Calculated properties

When BN (Fmm2) (under an applied pressure of 1 GPa) is calculated with DFT (r2SCAN), the hole mass (harmonic mean over directions) is 0.931 m_e.